Simulation summary

Na₂HF in P4/mmm
functional: rev-vdW-DF2
Debye temperature derived from elastic moduli: 496.5 K

ScInN2 in R-3m
functional: DFT (PBE)
Debye temperature derived from elastic moduli: 570.0 K

ordered GeTe₀.₂₅Se₀.₇₅ in R3m
functional: MACE-MPA-0 (machine-learned potential)
Debye temperature derived from elastic moduli: 188.2 K

MgHgZnTe₃ in P3m1
functional: DFT (PBEsol)
Debye temperature derived from elastic moduli: 168.3 K

Ga₃Al₂InSb₆ in Cm
functional: MACE-MPA-0 (machine-learned potential)
Debye temperature derived from elastic moduli: 173.8 K

RuCoIrNiSi₈ in P2/m
functional: PET-OMat-S (machine-learned potential)
Debye temperature derived from elastic moduli: 344.3 K

CsRbCd₂Br₆ in Fm3̄m
functional: AM05
Debye temperature derived from elastic moduli: 167.0 K

Sr₃Zr₂SnO₉ in Cmmm
functional: rigid-ion Morse (force field)
Debye temperature derived from elastic moduli: 573.2 K